- ZnSe (P63mc): r2SCAN+rVV10 calculated density 5.34 g cm⁻³, energy above the convex hull of competing phases -493 meV atom⁻¹, crystal binding energy relative to isolated atoms 3.02 eV per atom; vs expt.: ZnSe (F-43m): density = 5.26 g/cm³ (theoretical density), cohesive energy = 2.58 eV per atom (bulk 3D crystal)
- LiInSi2O6 (C2/c): r2SCAN meta-GGA calculated density 4.03 g cm⁻³, energy above the convex hull of competing phases 0 meV atom⁻¹, crystal binding energy relative to isolated atoms 5.69 eV per atom
- TbMg4O(BO3)3 (Cm): PBE0 calculated density 4.06 g cm⁻³, energy above the convex hull of competing phases 51 meV atom⁻¹
- PbZrO3 (Amm2): r2SCAN meta-GGA calculated density 7.84 g cm⁻³, crystal binding energy relative to isolated atoms 6.11 eV per atom; vs expt.: PbZrO3 (Pbam): density = 8.3 g/cm³
- CoMn2O4 (I41/amd): r2SCAN meta-GGA calculated density 5.18 g cm⁻³, energy above the convex hull of competing phases -5 meV atom⁻¹, crystal binding energy relative to isolated atoms 5.07 eV per atom
- CaZnSi2As4 (I-4): r2SCAN meta-GGA calculated density 3.99 g cm⁻³, energy above the convex hull of competing phases 165 meV atom⁻¹, crystal binding energy relative to isolated atoms 3.40 eV per atom
- Y2GaS (I41/amd): r2SCAN+rVV10 calculated density 5.01 g cm⁻³, energy above the convex hull of competing phases 116 meV atom⁻¹, crystal binding energy relative to isolated atoms 5.15 eV per atom, total DOS at the Fermi energy 0.54 per eV per atom
- Ti5Sb3 (Pnma): DFT (PBEsol) calculated density 6.80 g cm⁻³, energy above the convex hull of competing phases -2 meV atom⁻¹, total DOS at the Fermi energy 0.76 per eV per atom
- ZnNi2SbO6 (R3): r2SCAN meta-GGA calculated density 6.46 g cm⁻³, energy above the convex hull of competing phases 56 meV atom⁻¹, crystal binding energy relative to isolated atoms 4.41 eV per atom
- Cu2CdO4 (I41/a): r2SCAN meta-GGA calculated density 6.76 g cm⁻³, energy above the convex hull of competing phases -65 meV atom⁻¹, crystal binding energy relative to isolated atoms 3.76 eV per atom
- ZrW2O8 (P-3m1): optB86b-vdW calculated density 5.49 g cm⁻³, energy above the convex hull of competing phases 73 meV atom⁻¹; vs expt.: ZrW2O8 (cubic, P213): density = 5210 kg/m³
- Y16Rh15Sn (Fm-3m): r2SCAN meta-GGA calculated density 7.86 g cm⁻³, energy above the convex hull of competing phases 35 meV atom⁻¹, crystal binding energy relative to isolated atoms 5.55 eV per atom, total DOS at the Fermi energy 0.42 per eV per atom
- Zr2GeTe (R3m): r2SCAN+rVV10 calculated density 7.08 g cm⁻³, energy above the convex hull of competing phases 19 meV atom⁻¹, crystal binding energy relative to isolated atoms 5.62 eV per atom, total DOS at the Fermi energy 0.10 per eV per atom
- PbLa7Y24O48 (R-3): HSE06 hybrid DFT calculated density 5.43 g cm⁻³, energy above the convex hull of competing phases 38 meV atom⁻¹
- LiCr(CO3)2 (R-3): r2SCAN+U calculated density 3.29 g cm⁻³, energy above the convex hull of competing phases -53 meV atom⁻¹
- Sc3CuAl3Ge2 (P-62m): r2SCAN meta-GGA calculated density 4.56 g cm⁻³, energy above the convex hull of competing phases -32 meV atom⁻¹, crystal binding energy relative to isolated atoms 4.52 eV per atom, total DOS at the Fermi energy 0.43 per eV per atom
- OsSi7O16 (C2): r2SCAN meta-GGA calculated density 2.93 g cm⁻³, crystal binding energy relative to isolated atoms 6.25 eV per atom
- Ca7MnZr8(BO3)16 (R-3): r2SCAN meta-GGA calculated density 3.71 g cm⁻³, energy above the convex hull of competing phases 13 meV atom⁻¹, crystal binding energy relative to isolated atoms 6.85 eV per atom
- YScO3 (Pnma): r2SCAN+U+rVV10 calculated density 4.97 g cm⁻³; vs expt.: density = 4.931 g/cm³ (perovskite, from unit-cell volume)
- Bi2Si2O7 (C2/m): r2SCAN meta-GGA calculated density 6.38 g cm⁻³, energy above the convex hull of competing phases 53 meV atom⁻¹, crystal binding energy relative to isolated atoms 5.31 eV per atom
- Sr16Al24CO48Se3 (F-43m): r2SCAN meta-GGA calculated density 3.17 g cm⁻³, crystal binding energy relative to isolated atoms 6.05 eV per atom, total DOS at the Fermi energy 0.166 per eV per atom
- Pu2Ga (P63/mmc): r2SCAN meta-GGA calculated density 12.65 g cm⁻³, energy above the convex hull of competing phases 41 meV atom⁻¹, crystal binding energy relative to isolated atoms 3.51 eV per atom, total DOS at the Fermi energy 0.94 per eV per atom
- Cu7Cd4Ge (P-1): r2SCAN meta-GGA calculated density 9.08 g cm⁻³, energy above the convex hull of competing phases 107 meV atom⁻¹, crystal binding energy relative to isolated atoms 2.85 eV per atom, total DOS at the Fermi energy 0.24 per eV per atom
- Na3BS3 (C2/c): r2SCAN+rVV10 calculated density 2.09 g cm⁻³, energy above the convex hull of competing phases -67 meV atom⁻¹, crystal binding energy relative to isolated atoms 3.83 eV per atom
- Pd5TlAs (P4/mmm): r2SCAN meta-GGA calculated density 11.66 g cm⁻³, energy above the convex hull of competing phases -56 meV atom⁻¹, crystal binding energy relative to isolated atoms 4.01 eV per atom, total DOS at the Fermi energy 0.15 per eV per atom
- Ta2VS6 (Cm): r2SCAN+rVV10 calculated density 5.82 g cm⁻³, energy above the convex hull of competing phases 17 meV atom⁻¹, crystal binding energy relative to isolated atoms 5.62 eV per atom
- NiIrSi (Pnma): r2SCAN meta-GGA calculated density 12.69 g cm⁻³, energy above the convex hull of competing phases 44 meV atom⁻¹, crystal binding energy relative to isolated atoms 6.02 eV per atom, total DOS at the Fermi energy 0.66 per eV per atom
- B2 ZrPt: r2SCAN meta-GGA calculated density 12.74 g cm⁻³, crystal binding energy relative to isolated atoms 6.66 eV per atom, total DOS at the Fermi energy 0.945 per eV per atom
- La2NiP (Cmcm): r2SCAN+rVV10 calculated density 5.86 g cm⁻³, energy above the convex hull of competing phases 45 meV atom⁻¹, crystal binding energy relative to isolated atoms 5.22 eV per atom, total DOS at the Fermi energy 0.56 per eV per atom
- spinel MgSc2S4: r2SCAN+rVV10 calculated density 2.69 g cm⁻³, energy above the convex hull of competing phases -6 meV atom⁻¹, crystal binding energy relative to isolated atoms 5.28 eV per atom
- La2TiN3 (Immm): r2SCAN meta-GGA calculated density 6.43 g cm⁻³, energy above the convex hull of competing phases 115 meV atom⁻¹, crystal binding energy relative to isolated atoms 6.04 eV per atom
- HfAl4C4 (P-3m1): r2SCAN meta-GGA calculated density 5.30 g cm⁻³, energy above the convex hull of competing phases 12 meV atom⁻¹, crystal binding energy relative to isolated atoms 6.11 eV per atom, total DOS at the Fermi energy 0.13 per eV per atom